At the r2SCAN+rVV10 level, the band of the antisymmetric N-H stretch of NH2 bonded to Mo (mixed with the antisymmetric N-H stretch of weakly hydrogen-bonded NH2 bonded to Si; one mode per cell) at the reacting site after the step N-MoF5* + NH3 → N-MoF4(NH2)* + HF (earlier: MoF6 binds at N-H and loses F as HF; one surface proton had also moved) on NH$_{2}$/NH-terminated β-Si$_{3}$N$_{4}$(0001) (6.0 NH$_{2}$ nm⁻², 6.0 NH nm⁻²) (slab model with a cell area of 1.5 nm²) (remark: such values missed their lab check in r2SCAN+rVV10; the product may have lower forms; rough for a hydrogen-bonded group) shows an anharmonic wavenumber estimated from a Morse potential of 3458 cm-1.
At the r2SCAN+rVV10 level, the band of the O-H stretch of weakly hydrogen-bonded OH bonded to Si (the higher in wavenumber of 2 such; 2 modes per cell) at the reacting site after the step O-Ru(C5H5)* + HCOOH → O-Ru(O2CH)* + CpH (earlier: RuCp2 binds at O-H and loses Cp as CpH) on low-cristobalite SiO$_{2}$(101) (single-silanol coverage: 4.9 nm⁻²) (slab model with a cell area of 1.6 nm²) (remark: such values missed their lab check in r2SCAN+rVV10; the product may have lower forms; rough for a hydrogen-bonded group) shows an anharmonic wavenumber estimated from a Morse potential of 3559 cm-1.
At the r2SCAN+rVV10 level, the band of the O-H stretch of hydrogen-bonded OH bonded to Ga and Hf (one mode per cell) at the reacting site after the step O-H* + GaEt3 → O-GaEt2* + C2H6 on hydroxylated m-HfO$_{2}$($\bar{1}$11) with 2.3 terminal and 2.3 bridging OH groups per nm² (slab model with a cell area of 1.3 nm²) (remark: such values missed their lab check in r2SCAN+rVV10; the product may have lower forms; rough for a hydrogen-bonded group) shows an anharmonic wavenumber estimated from a Morse potential of 3536 cm-1.